Computed values

1. TiNb₂ [C2/m, no. 12], cobalt dissolved at low concentration: r²SCAN solution energy of Co -0.29 eV, Co dissolution enthalpy under solute-saturated conditions 0.52 eV, Co solute misfit volume ΔV -8.1 Å^3
2. MnGe2 [I4/mcm], dilute Co solute: r²SCAN solution energy of Co -0.52 eV, Co dissolution enthalpy under solute-saturated conditions -0.12 eV, Co solute misfit volume ΔV 1.0 Å^3
3. IrB₂ [Pmmn, no. 59], cobalt dissolved at low concentration: GGA-PBEsol solution energy of Co -0.70 eV, Co dissolution enthalpy under solute-saturated conditions 0.26 eV, Co solute misfit volume ΔV -4.9 Å^3
4. Ti₄CN₃ [Pm3̄m, no. 221], cobalt dissolved at low concentration: r²SCAN solution energy of Co 1.71 eV, Co dissolution enthalpy under solute-saturated conditions 1.71 eV, Co solute misfit volume ΔV -0.4 Å^3
5. Hf₃N [R3̄c, no. 167], cobalt dissolved at low concentration: r²SCAN solution energy of Co 0.92 eV, Co dissolution enthalpy under solute-saturated conditions 1.83 eV, Co solute misfit volume ΔV 11.3 Å^3
6. Hf3C2N [P-3m1], dilute Co solute: r²SCAN solution energy of Co 2.24 eV, Co dissolution enthalpy under solute-saturated conditions 2.24 eV, Co solute misfit volume ΔV -1.6 Å^3
7. Hf₂MoC₃ [P3̄m1, no. 164], cobalt dissolved at low concentration: LDA solution energy of Co 1.41 eV, Co dissolution enthalpy under solute-saturated conditions 1.57 eV, Co solute misfit volume ΔV 8.3 Å^3
8. W₃Mo [Fm3̄m, no. 225], cobalt dissolved at low concentration: GGA-PBEsol solution energy of Co 1.03 eV, Co dissolution enthalpy under solute-saturated conditions 1.21 eV, Co solute misfit volume ΔV -4.3 Å^3
9. W8Cr [I4/mmm], dilute Co solute: r²SCAN solution energy of Co 0.47 eV, Co dissolution enthalpy under solute-saturated conditions 0.47 eV, Co solute misfit volume ΔV 0.1 Å^3